First-principles data

ruthenium monoaluminide (Pm-3m), atomic F adsorbate on the (110)-oriented surface, stepped (5 4 -1) surface without reconstruction, 10.9 Å terraces, step edges parallel to [1-11], one F for every 10.3 Å of step, at the terrace center and 1-fold coordinated by terrace Ru by DFT-PBEsol => Δz above the unrelaxed top layer of the terrace 2.09 Å, nearest F–Ru separation 1.93 Å
titanium(III) nitride (Fm-3m), atomic N adsorbate on the (100)-oriented surface, stepped (501) surface, unreconstructed, step direction [010], 10.5 Å terrace width, N midway across the terrace with 8.4 Å of step per N, bonded to 1 N and 1 Ti on the terrace by DFT-PBEsol => Δz above the unrelaxed top layer of the terrace 1.14 Å, shortest N-N interatomic distance 1.35 Å
Cu (Fm-3m), solute Zn on the (111) surface, unreconstructed, with the A step (close-packed, with a square microfacet), on the vicinal (557) surface with terraces 12.4 Å wide, one Zn per 7.6 Å of step, with Zn as an adatom on the terrace, in an fcc hollow by DFT-PBEsol => Δz above the unrelaxed top layer of the terrace 1.85 Å, nearest Zn–Cu separation 2.41 Å
cobalt metal (Fm-3m), atomic O adsorbate on the (111)-oriented surface, O in a mid-terrace hcp site on unreconstructed vicinal (332), coordinated to 3 terrace Co, close-packed B-type steps (triangular microfacet), terrace width 11.3 Å, one O per 7.3 Å of step by DFT-PBEsol => Δz above the unrelaxed top layer of the terrace 1.12 Å, nearest O–Co separation 1.82 Å